DFT results

We ran DFT-r2SCAN on a Zn atom (bonded to 4 O at 1.94 to 2.00 Å) in a-GaZnO (Ga:Zn = 1:2) (no defects, quench #2) (remark: such values missed their lab check; a learned potential made the glass) and found that its quadrupole coupling C_Q of ⁶⁷Zn is 13.1 MHz and its field-gradient asymmetry η is 0.64.

We ran DFT-PBEsol on magnesium-doped HfO2 in the polar Pca2_1 phase, Mg on 9.38% of cation sites with compensating V_O on 4.69% of O sites (cell and ions relaxed to zero stress, single Hf29Mg3O61 SQS cell) (remark: not checked against measurements) and found that its calculated band gap (counting any defect levels) is 3.64 eV.